DFT results

compound, space group, theory, result
zinc cobalt oxide (Zn4CoO5), #156, r²SCAN+U, CBM effective mass 0.25 m_e
intermetallic TaPdAl, #107, r2SCAN, D(EF) with spin-orbit interaction 0.36 per eV per atom